Fe2 Mg4 Nb1 Rh8 Zr1 (I4/mmm)
functional: PET-OMat-S (machine-learned potential)
volume: 15.1 A^3/atom

C4 Si1 Ti2 W1 (P3m1)
functional: PBEsol
calculated energy band gap: 0.00 eV